Calculated properties

Calculations on tungsten(VI) oxide (WO₃) in P4̄2₁m with PBEsol (remark: doubtful) yield an electron effective mass of 0.33 m_0. Experimentally, WO3 (P21/c) has an electron mass of 0.9 m_e (298 K, approximate value).

With PBEsol, we obtain for ordered MgS₀.₂Se₀.₂Te₀.₆ in R3m an electron effective mass of 0.20 m_0.

With r²SCAN, we obtain for CdIn₄P₄S in R3m (+2% biaxial strain in the (0001) plane) an electron effective mass of 0.07 m_0.

Calculations on In2SeS in P2/m with AM05 yield an electron effective mass of 0.24 m_0.

With rVV10, we obtain for C₁₀Cl₄N₄S₄ in P2₁/c an electron effective mass of 3.61 m_0.

With r²SCAN+D3(BJ), we obtain for Cl₄H₂Sn₂ in P2₁/c an electron effective mass of 1.68 m_0.

Calculations on Al₄In₂PSb₅ in Cm with PBEsol yield an electron effective mass of 0.06 m_0.

With LDA, we obtain for ordered CdPbSSe₀.₅Te₀.₅ in Amm2 an electron effective mass of 0.36 m_0.

With PBEsol, we obtain for C₁₀H₈I₂N₂Pd in C2/c an electron effective mass of 2.20 m_0.

Calculations on Ba₂LaO₆Ta in R3̄ (-0.75% uniaxial strain along [1-100]) with AM05 (remark: doubtful) yield an electron effective mass of 0.74 m_0.

With WC, we obtain for Ba₂O₆SnTi in P4/mmm an electron effective mass of 0.39 m_0.

With rSCAN, we obtain for ordered Mg₀.₂Hg₀.₂Zn₀.₆Se in Imm2 an electron effective mass of 0.12 m_0.